Computed values

With r²SCAN, harmonic, we obtain for KSrAs (P63/mmc) (element: Sr) a r2SCAN-calculated lowest optical vibrational frequency at Γ (minus sign for imaginary modes) of 74 cm⁻¹, a frequency of the top phonon branch at Γ at the r2SCAN level, ignoring LO-TO splitting of 154 cm⁻¹, a minimum r2SCAN phonon frequency at cell-doubling zone-boundary points (negative if imaginary) of 20 cm⁻¹, a phonon ω<sub>min</sub> (r2SCAN, negative if imaginary, else 0) of 0 cm⁻¹, a maximum phonon wavenumber at the r2SCAN level of 185 cm⁻¹ and an average phonon frequency ⟨ω⟩ calculated with r2SCAN of 108 cm⁻¹. With r²SCAN, harmonic, we obtain for GdN (Fm-3m) a r2SCAN-calculated lowest optical vibrational frequency at Γ (minus sign for imaginary modes) of 136 cm⁻¹, a frequency of the top phonon branch at Γ at the r2SCAN level, ignoring LO-TO splitting of 136 cm⁻¹, a minimum r2SCAN phonon frequency at cell-doubling zone-boundary points (negative if imaginary) of 96 cm⁻¹, a phonon ω<sub>min</sub> (r2SCAN, negative if imaginary, else 0) of 0 cm⁻¹, a maximum phonon wavenumber at the r2SCAN level of 557 cm⁻¹ and an average phonon frequency ⟨ω⟩ calculated with r2SCAN of 250 cm⁻¹. Calculations on TiTc<sub>3</sub> (P4/mmm) with r²SCAN, harmonic yield a r2SCAN-calculated lowest optical vibrational frequency at Γ (minus sign for imaginary modes) of 155 cm⁻¹, a frequency of the top phonon branch at Γ at the r2SCAN level, ignoring LO-TO splitting of 275 cm⁻¹, a minimum r2SCAN phonon frequency at cell-doubling zone-boundary points (negative if imaginary) of 80 cm⁻¹, a phonon ω<sub>min</sub> (r2SCAN, negative if imaginary, else 0) of -54 cm⁻¹ and a maximum phonon wavenumber at the r2SCAN level of 334 cm⁻¹. Calculations on HgSn<sub>7</sub> (P6/mmm) with r²SCAN, harmonic yield a r2SCAN-calculated lowest optical vibrational frequency at Γ (minus sign for imaginary modes) of 20 cm⁻¹, a frequency of the top phonon branch at Γ at the r2SCAN level, ignoring LO-TO splitting of 141 cm⁻¹, a minimum r2SCAN phonon frequency at cell-doubling zone-boundary points (negative if imaginary) of 13 cm⁻¹, a phonon ω<sub>min</sub> (r2SCAN, negative if imaginary, else 0) of 0 cm⁻¹, a maximum phonon wavenumber at the r2SCAN level of 141 cm⁻¹ and an average phonon frequency ⟨ω⟩ calculated with r2SCAN of 74 cm⁻¹. Calculations on RbSr<sub>3</sub>BiO<sub>6</sub> (R-3c) (element: Sr) with r²SCAN, harmonic yield a r2SCAN-calculated lowest optical vibrational frequency at Γ (minus sign for imaginary modes) of 38 cm⁻¹, a frequency of the top phonon branch at Γ at the r2SCAN level, ignoring LO-TO splitting of 533 cm⁻¹, a minimum r2SCAN phonon frequency at cell-doubling zone-boundary points (negative if imaginary) of 31 cm⁻¹, a phonon ω<sub>min</sub> (r2SCAN, negative if imaginary, else 0) of 0 cm⁻¹, a maximum phonon wavenumber at the r2SCAN level of 533 cm⁻¹ and an average phonon frequency ⟨ω⟩ calculated with r2SCAN of 246 cm⁻¹. With r²SCAN, harmonic, we obtain for CsSrAs (P4/nmm) (element: Sr) a r2SCAN-calculated lowest optical vibrational frequency at Γ (minus sign for imaginary modes) of 31 cm⁻¹, a frequency of the top phonon branch at Γ at the r2SCAN level, ignoring LO-TO splitting of 154 cm⁻¹, a minimum r2SCAN phonon frequency at cell-doubling zone-boundary points (negative if imaginary) of 12 cm⁻¹, a phonon ω<sub>min</sub> (r2SCAN, negative if imaginary, else 0) of 0 cm⁻¹, a maximum phonon wavenumber at the r2SCAN level of 178 cm⁻¹ and an average phonon frequency ⟨ω⟩ calculated with r2SCAN of 88 cm⁻¹. With r²SCAN, harmonic, we obtain for LaAu<sub>2</sub>Si<sub>2</sub> (I4/mmm) (element: Au) a r2SCAN-calculated lowest optical vibrational frequency at Γ (minus sign for imaginary modes) of 56 cm⁻¹, a frequency of the top phonon branch at Γ at the r2SCAN level, ignoring LO-TO splitting of 406 cm⁻¹, a minimum r2SCAN phonon frequency at cell-doubling zone-boundary points (negative if imaginary) of 49 cm⁻¹, a phonon ω<sub>min</sub> (r2SCAN, negative if imaginary, else 0) of 0 cm⁻¹, a maximum phonon wavenumber at the r2SCAN level of 406 cm⁻¹ and an average phonon frequency ⟨ω⟩ calculated with r2SCAN of 156 cm⁻¹. With r²SCAN, harmonic, we obtain for BaInPbH (P3m1) (element: Ba) a r2SCAN-calculated lowest optical vibrational frequency at Γ (minus sign for imaginary modes) of 76 cm⁻¹, a frequency of the top phonon branch at Γ at the r2SCAN level, ignoring LO-TO splitting of 1078 cm⁻¹, a minimum r2SCAN phonon frequency at cell-doubling zone-boundary points (negative if imaginary) of 32 cm⁻¹, a phonon ω<sub>min</sub> (r2SCAN, negative if imaginary, else 0) of 0 cm⁻¹, a maximum phonon wavenumber at the r2SCAN level of 1171 cm⁻¹ and an average phonon frequency ⟨ω⟩ calculated with r2SCAN of 256 cm⁻¹. With r²SCAN, harmonic, we obtain for lithium zinc phosphate (LiZnPO<sub>4</sub>) (Pnma) a r2SCAN-calculated lowest optical vibrational frequency at Γ (minus sign for imaginary modes) of 61 cm⁻¹, a frequency of the top phonon branch at Γ at the r2SCAN level, ignoring LO-TO splitting of 1132 cm⁻¹, a minimum r2SCAN phonon frequency at cell-doubling zone-boundary points (negative if imaginary) of 44 cm⁻¹, a phonon ω<sub>min</sub> (r2SCAN, negative if imaginary, else 0) of 0 cm⁻¹, a maximum phonon wavenumber at the r2SCAN level of 1169 cm⁻¹ and an average phonon frequency ⟨ω⟩ calculated with r2SCAN of 454 cm⁻¹. Calculations on NbSCl (Pmmn) with r²SCAN+rVV10, harmonic yield a r2SCAN-calculated lowest optical vibrational frequency at Γ (minus sign for imaginary modes) of -88 cm⁻¹, a frequency of the top phonon branch at Γ at the r2SCAN level, ignoring LO-TO splitting of 404 cm⁻¹, a minimum r2SCAN phonon frequency at cell-doubling zone-boundary points (negative if imaginary) of -115 cm⁻¹, a most negative phonon frequency with r2SCAN+rVV10 (imaginary shown as negative, 0 if no mode is imaginary) of -115 cm⁻¹ and a maximum phonon wavenumber at the r2SCAN level of 405 cm⁻¹. Calculations on delafossite copper tantalum nitride with r²SCAN, harmonic yield a r2SCAN-calculated lowest optical vibrational frequency at Γ (minus sign for imaginary modes) of 68 cm⁻¹, a frequency of the top phonon branch at Γ at the r2SCAN level, ignoring LO-TO splitting of 795 cm⁻¹, a minimum r2SCAN phonon frequency at cell-doubling zone-boundary points (negative if imaginary) of -77 cm⁻¹, a phonon ω<sub>min</sub> (r2SCAN, negative if imaginary, else 0) of -77 cm⁻¹ and a maximum phonon wavenumber at the r2SCAN level of 802 cm⁻¹. Calculations on yttrium hexaboride (YB<sub>6</sub>) (Pm-3m) (element: Y, at: X) with r²SCAN, harmonic yield a r2SCAN-calculated lowest optical vibrational frequency at Γ (minus sign for imaginary modes) of 117 cm⁻¹, a frequency of the top phonon branch at Γ at the r2SCAN level, ignoring LO-TO splitting of 1346 cm⁻¹, a minimum r2SCAN phonon frequency at cell-doubling zone-boundary points (negative if imaginary) of 10 cm⁻¹, a phonon ω<sub>min</sub> (r2SCAN, negative if imaginary, else 0) of 0 cm⁻¹, a maximum phonon wavenumber at the r2SCAN level of 1346 cm⁻¹ and an average phonon frequency ⟨ω⟩ calculated with r2SCAN of 607 cm⁻¹. With r²SCAN, harmonic, we obtain for tetragonal calcium chloride a r2SCAN-calculated lowest optical vibrational frequency at Γ (minus sign for imaginary modes) of -16 cm⁻¹, a frequency of the top phonon branch at Γ at the r2SCAN level, ignoring LO-TO splitting of 253 cm⁻¹, a minimum r2SCAN phonon frequency at cell-doubling zone-boundary points (negative if imaginary) of 34 cm⁻¹, a phonon ω<sub>min</sub> (r2SCAN, negative if imaginary, else 0) of -16 cm⁻¹ and a maximum phonon wavenumber at the r2SCAN level of 319 cm⁻¹. Calculations on Th<sub>3</sub>Ni<sub>3</sub>Sb<sub>4</sub> (I-43d) (element: Sb) with r²SCAN+rVV10, harmonic yield a r2SCAN-calculated lowest optical vibrational frequency at Γ (minus sign for imaginary modes) of 79 cm⁻¹, a frequency of the top phonon branch at Γ at the r2SCAN level, ignoring LO-TO splitting of 200 cm⁻¹, a minimum r2SCAN phonon frequency at cell-doubling zone-boundary points (negative if imaginary) of 57 cm⁻¹, a phonon ω<sub>min</sub> (r2SCAN, negative if imaginary, else 0) of 0 cm⁻¹, a maximum phonon wavenumber at the r2SCAN level of 200 cm⁻¹ and an average phonon frequency ⟨ω⟩ calculated with r2SCAN of 131 cm⁻¹. With r²SCAN, harmonic, we obtain for lead orthosilicate (Pb<sub>2</sub>SiO<sub>4</sub>) (C2) a r2SCAN-calculated lowest optical vibrational frequency at Γ (minus sign for imaginary modes) of 32 cm⁻¹, a frequency of the top phonon branch at Γ at the r2SCAN level, ignoring LO-TO splitting of 926 cm⁻¹, a minimum r2SCAN phonon frequency at cell-doubling zone-boundary points (negative if imaginary) of -13 cm⁻¹, a phonon ω<sub>min</sub> (r2SCAN, negative if imaginary, else 0) of -13 cm⁻¹ and a maximum phonon wavenumber at the r2SCAN level of 981 cm⁻¹. With r²SCAN, harmonic, we obtain for Ca<sub>4</sub>PtO<sub>6</sub> (R-3c) (element: Ca) a r2SCAN-calculated lowest optical vibrational frequency at Γ (minus sign for imaginary modes) of 113 cm⁻¹, a frequency of the top phonon branch at Γ at the r2SCAN level, ignoring LO-TO splitting of 629 cm⁻¹, a minimum r2SCAN phonon frequency at cell-doubling zone-boundary points (negative if imaginary) of 68 cm⁻¹, a phonon ω<sub>min</sub> (r2SCAN, negative if imaginary, else 0) of 0 cm⁻¹, a maximum phonon wavenumber at the r2SCAN level of 647 cm⁻¹ and an average phonon frequency ⟨ω⟩ calculated with r2SCAN of 316 cm⁻¹. Calculations on Li<sub>2</sub>BeO<sub>2</sub> (P-3m1) with r²SCAN, harmonic yield a r2SCAN-calculated lowest optical vibrational frequency at Γ (minus sign for imaginary modes) of -256 cm⁻¹, a frequency of the top phonon branch at Γ at the r2SCAN level, ignoring LO-TO splitting of 750 cm⁻¹, a minimum r2SCAN phonon frequency at cell-doubling zone-boundary points (negative if imaginary) of -341 cm⁻¹, a phonon ω<sub>min</sub> (r2SCAN, negative if imaginary, else 0) of -341 cm⁻¹ and a maximum phonon wavenumber at the r2SCAN level of 908 cm⁻¹. Calculations on AlB2-type titanium diboride with r²SCAN, harmonic yield a r2SCAN-calculated lowest optical vibrational frequency at Γ (minus sign for imaginary modes) of 520 cm⁻¹, a frequency of the top phonon branch at Γ at the r2SCAN level, ignoring LO-TO splitting of 892 cm⁻¹, a minimum r2SCAN phonon frequency at cell-doubling zone-boundary points (negative if imaginary) of 297 cm⁻¹, a phonon ω<sub>min</sub> (r2SCAN, negative if imaginary, else 0) of 0 cm⁻¹, a maximum phonon wavenumber at the r2SCAN level of 916 cm⁻¹ and an average phonon frequency ⟨ω⟩ calculated with r2SCAN of 556 cm⁻¹. With r²SCAN, harmonic, we obtain for La<sub>2</sub>IO<sub>6</sub>Cl (P2<sub>1</sub>/c) (element: I) a r2SCAN-calculated lowest optical vibrational frequency at Γ (minus sign for imaginary modes) of 26 cm⁻¹, a frequency of the top phonon branch at Γ at the r2SCAN level, ignoring LO-TO splitting of 731 cm⁻¹, a minimum r2SCAN phonon frequency at cell-doubling zone-boundary points (negative if imaginary) of -15 cm⁻¹, a phonon ω<sub>min</sub> (r2SCAN, negative if imaginary, else 0) of -15 cm⁻¹ and a maximum phonon wavenumber at the r2SCAN level of 752 cm⁻¹. Calculations on NaRh<sub>2</sub>O<sub>4</sub>H (P-3m1) with r²SCAN, harmonic yield a r2SCAN-calculated lowest optical vibrational frequency at Γ (minus sign for imaginary modes) of 62 cm⁻¹, a frequency of the top phonon branch at Γ at the r2SCAN level, ignoring LO-TO splitting of 1374 cm⁻¹, a minimum r2SCAN phonon frequency at cell-doubling zone-boundary points (negative if imaginary) of -626 cm⁻¹, a phonon ω<sub>min</sub> (r2SCAN, negative if imaginary, else 0) of -721 cm⁻¹ and a maximum phonon wavenumber at the r2SCAN level of 1681 cm⁻¹. Calculations on CsCuCdTe<sub>2</sub> (I-4m2) (element: Cu) with r²SCAN+rVV10, harmonic yield a r2SCAN-calculated lowest optical vibrational frequency at Γ (minus sign for imaginary modes) of 26 cm⁻¹, a frequency of the top phonon branch at Γ at the r2SCAN level, ignoring LO-TO splitting of 157 cm⁻¹, a minimum r2SCAN phonon frequency at cell-doubling zone-boundary points (negative if imaginary) of 9 cm⁻¹, a phonon ω<sub>min</sub> (r2SCAN, negative if imaginary, else 0) of 0 cm⁻¹, a maximum phonon wavenumber at the r2SCAN level of 166 cm⁻¹ and an average phonon frequency ⟨ω⟩ calculated with r2SCAN of 78 cm⁻¹. With r²SCAN, harmonic, we obtain for AgScS<sub>2</sub> (Fd-3m) a r2SCAN-calculated lowest optical vibrational frequency at Γ (minus sign for imaginary modes) of 21 cm⁻¹, a frequency of the top phonon branch at Γ at the r2SCAN level, ignoring LO-TO splitting of 307 cm⁻¹, a minimum r2SCAN phonon frequency at cell-doubling zone-boundary points (negative if imaginary) of 24 cm⁻¹, a phonon ω<sub>min</sub> (r2SCAN, negative if imaginary, else 0) of 0 cm⁻¹, a maximum phonon wavenumber at the r2SCAN level of 351 cm⁻¹ and an average phonon frequency ⟨ω⟩ calculated with r2SCAN of 167 cm⁻¹. With r²SCAN+rVV10, harmonic, we obtain for CsCuMgTe2 (Cccm) (element: Cu) a r2SCAN-calculated lowest optical vibrational frequency at Γ (minus sign for imaginary modes) of 8 cm⁻¹, a frequency of the top phonon branch at Γ at the r2SCAN level, ignoring LO-TO splitting of 315 cm⁻¹, a minimum r2SCAN phonon frequency at cell-doubling zone-boundary points (negative if imaginary) of -15 cm⁻¹, a phonon ω<sub>min</sub> (r2SCAN, negative if imaginary, else 0) of -15 cm⁻¹ and a maximum phonon wavenumber at the r2SCAN level of 316 cm⁻¹. With r²SCAN, harmonic, we obtain for KSr<sub>3</sub>BiO<sub>6</sub> (R-3c) (element: Sr) a r2SCAN-calculated lowest optical vibrational frequency at Γ (minus sign for imaginary modes) of 71 cm⁻¹, a frequency of the top phonon branch at Γ at the r2SCAN level, ignoring LO-TO splitting of 553 cm⁻¹, a minimum r2SCAN phonon frequency at cell-doubling zone-boundary points (negative if imaginary) of 52 cm⁻¹, a phonon ω<sub>min</sub> (r2SCAN, negative if imaginary, else 0) of 0 cm⁻¹, a maximum phonon wavenumber at the r2SCAN level of 555 cm⁻¹ and an average phonon frequency ⟨ω⟩ calculated with r2SCAN of 256 cm⁻¹.